Ba2BiSbO6 [R-3], (10-11) surface, ending in half a plane of Bi over O, from the bulk band edges
functional: r2SCAN
ionisation energy: 3.48 eV

BeP2 [P41212], (111) surface, ending in half a plane of Be over BeP, from the bulk band edges
functional: HSE06
ionisation energy: 6.02 eV

rhombohedral CaIn2HfO6 [R3, no. 146], (10-14) slab, outermost layer O, subsurface 2 O, from the bulk band edges
functional: HSE06
ionisation energy: 7.81 eV

trigonal ordered Mg0.8Cd0.2S [P3m1, no. 156], (11-20) slab, outermost layer Mg4CdS5, subsurface Mg4CdS5, from the bulk band edges
functional: r2SCAN
ionisation energy: 6.22 eV

tetragonal NdMnPO [P4/nmm, no. 129], (102) slab, outermost layer MnO, subsurface P, from the bulk band edges
functional: r2SCAN
remark: 4f levels left out
ionisation energy: 3.83 eV

La3BiO7 [Cmcm], (011) surface, ending in O over 2 O, from the bulk band edges
functional: r2SCAN
ionisation energy: 5.89 eV

ZnMn2O4 [I41/amd], (001) surface, ending in half a plane of Zn over Mn2O4, from the bulk band edges
functional: r2SCAN+U
ionisation energy: 5.57 eV

rhombohedral ordered Sr0.5Ca0.5O [R-3m, no. 166], (10-17) slab, outermost layer a half layer of Ca, subsurface O, from the bulk band edges
functional: r2SCAN
ionisation energy: 3.65 eV

Cs2ZnCl4 [Pnma], (100) surface, ending in Cl over Cs, from the bulk band edges
functional: r2SCAN+rVV10
ionisation energy: 6.48 eV

K4CdCl6 [R-3c], (01-12) surface, ending in half a plane of K over Cl, from the bulk band edges
functional: r2SCAN+rVV10
ionisation energy: 5.63 eV

βII-Li2ZnSiO4, (110) slab, outermost layer Zn, subsurface O, from the bulk band edges
functional: HSE06
ionisation energy: 7.15 eV

triclinic ordered Ba2SiTe2.5Se1.5 [P1, no. 1], (100) slab, outermost layer a half layer of Se, subsurface Ba2SiTe2 and TeSe, from the bulk band edges
functional: r2SCAN+rVV10
ionisation energy: 5.27 eV

orthorhombic CrVO4 [Cmcm, no. 63], (001) slab, outermost layer a half layer of Cr, subsurface O, from the bulk band edges
functional: HSE06
ionisation energy: 7.46 eV

monoclinic La3CuO6 [P2/m, no. 10], (001) slab, outermost layer a half layer of LaO2, subsurface La, from the bulk band edges
functional: HSE06
ionisation energy: 6.07 eV

rhombohedral CdGa4As4S [R3m, no. 160], (01-120) slab, outermost layer CdGa4As4, subsurface S, from the bulk band edges
functional: r2SCAN
ionisation energy: 5.15 eV

Ca2FeO3Cl [P4/nmm], (101) surface, ending in O over Fe, from the bulk band edges
functional: r2SCAN+U
ionisation energy: 5.48 eV

tetragonal ordered Ga0.75Al0.25P [I-42m, no. 121], (001) slab, outermost layer a half layer of Ga, subsurface 2 P, from the bulk band edges
functional: r2SCAN
ionisation energy: 5.23 eV

rhombohedral Sr6CaSn(BO3)6 [R-3, no. 148], (11-20) slab, outermost layer O, subsurface a half layer of Sr and Sr, from the bulk band edges
functional: r2SCAN
ionisation energy: 4.42 eV

cubic Ca3SiO [Pm-3m, no. 221], (100) slab, outermost layer a half layer of Ca2O, subsurface CaSi, from the bulk band edges
functional: HSE06
remark: The ionisation energy lies outside the usual range, so it may be wrong
ionisation energy: 1.53 eV

PN2H [P212121], (001) surface, ending in N over H, from the bulk band edges
functional: HSE06
ionisation energy: 8.31 eV

CrSiF6 [P-1], (010) surface, ending in F over 2 F, from the bulk band edges
functional: HSE06
ionisation energy: 7.29 eV

defect chalcopyrite ZnIn2Se4, (100) slab, outermost layer Se, subsurface Se and ZnIn2, from the bulk band edges
functional: r2SCAN+rVV10
ionisation energy: 6.61 eV

tetragonal ordered Mg0.25Hg0.75Se [I-42m, no. 121], (001) slab, outermost layer a half layer of Hg, subsurface 2 Se, from the bulk band edges
functional: HSE06
ionisation energy: 5.89 eV

monoclinic Na2Mn(SO4)2 [C2/c, no. 15], (11-1) slab, outermost layer Na, subsurface O, O and SO2, from the bulk band edges
functional: r2SCAN+U
ionisation energy: 5.83 eV